Computed values

N in P42/mnm by rev-vdW-DF2 (remark: doubtful) → a 3.948 Å
PbFBr in Cmcm, started as Cmcm by r2SCAN+rVV10 → a 6.064 Å, cell parameter along the b axis 11.73 Å, c-axis length 4.465 Å, mass density 6.399 g/cm^3, mean NN distance 2.582 Å, minimum distance from Pb to any other atom 2.356 Å
Sc₃SiN₂ in P6₃/mmc, no. 194, pressure: 6 GPa by DFT-r2SCAN → a 3.173 Å, c-axis length 18.42 Å, mass density 3.948 g/cm^3, mean NN distance 2.294 Å, avg. NN distance at the Si site (12 neighbors) 2.983 Å
Ni₆PdPt₂Fe₃ in Pmm2, no. 25, pressure: 7.5 GPa by DFT-PBEsol → a 3.577 Å, cell parameter along the b axis 3.611 Å, c-axis length 10.71 Å, mass density 12.20 g/cm^3, mean NN distance 2.490 Å, shortest Pt nearest-neighbour distance 2.528 Å